{"compound": "tetragonal LaVO4 (lanthanum vanadate)", "space_group": "I41/a", "system": "(001) face, d_slab = 5.9 Å", "method": "LDA", "remark": "doubtful: it includes the strain energy of another functional's geometry", "surface energy [J/m²]": 0.8}
{"compound": "ZrCuGa", "space_group": "P-6m2", "system": "(11-20) surface, 8.3 Å film", "method": "r²SCAN+D3(BJ)-ATM", "remark": "doubtful: it includes the strain energy of another functional's geometry", "surface energy [J/m²]": 2.3}
{"compound": "tetragonal TiPd2 (001) surface", "space_group": "I4/mmm", "system": "d_slab = 4.3 Å", "method": "HSE06", "remark": "doubtful: it includes the strain energy of another functional's geometry", "surface energy [J/m²]": 1.7}
{"compound": "orthorhombic Ti2RuCoSi2 (010) surface", "space_group": "Pmn21", "system": "d_slab = 12.2 Å", "method": "PET-OMat-S (machine-learned potential)", "surface energy [J/m²]": 2.5}
{"compound": "Ta4CoSi", "space_group": "I422", "system": "(100) surface, 9.2 Å film", "method": "HSE06", "remark": "doubtful: it includes the strain energy of another functional's geometry", "surface energy [J/m²]": 3.3}
{"compound": "SrNiO3", "space_group": "Pnma", "system": "(001) surface, 10.7 Å film", "method": "HSE06", "remark": "doubtful: it includes the strain energy of another functional's geometry", "surface energy [J/m²]": 0.8}
{"compound": "cubic V2MoMn (110) surface", "space_group": "Fm-3m", "system": "d_slab = 4.2 Å", "method": "HSE06", "remark": "doubtful: it includes the strain energy of another functional's geometry", "surface energy [J/m²]": 3.1}
{"compound": "SrMg2InGe", "space_group": "I4mm", "system": "(100) surface, 4.5 Å film", "method": "GGA-PBEsol", "surface energy [J/m²]": 0.8}
{"compound": "tetragonal Co3PdNi3 (100) surface", "space_group": "I4mm", "system": "d_slab = 6.3 Å", "method": "EAM (force field)", "surface energy [J/m²]": 2.1}
{"compound": "tetragonal BaCaZn (101) surface", "space_group": "P4/nmm", "system": "d_slab = 11.1 Å", "method": "PET-OMAD-S (machine-learned potential)", "surface energy [J/m²]": 0.5}
{"compound": "B1 chromium mononitride (001) surface", "system": "d_slab = 6.1 Å", "method": "r²SCAN+rVV10", "remark": "not the ground state; doubtful: it includes the strain energy of another functional's geometry", "surface energy [J/m²]": 1.9}
{"compound": "cubic ScTiIrNi (110) surface", "space_group": "F-43m", "system": "d_slab = 10.9 Å", "method": "r²SCAN", "surface energy [J/m²]": 1.6}
{"compound": "Cr3N", "space_group": "P6322", "system": "(11-20) surface, 11.5 Å film", "method": "PET-OMat-S (machine-learned potential)", "surface energy [J/m²]": 2.7}
{"compound": "RbKSb2S4", "space_group": "C2", "system": "(100) surface, 7.6 Å film", "method": "MACE-MPA-0 (machine-learned potential)", "surface energy [J/m²]": 0.2}
{"compound": "orthorhombic CoB (cobalt monoboride)", "space_group": "Pnma", "system": "(110) face, d_slab = 6.5 Å", "method": "r²SCAN", "remark": "doubtful: it includes the strain energy of another functional's geometry", "surface energy [J/m²]": 2.9}
{"compound": "monoclinic TiRuO3 (010) surface", "space_group": "P21/m", "system": "d_slab = 11.0 Å", "method": "HSE06", "surface energy [J/m²]": 1.5}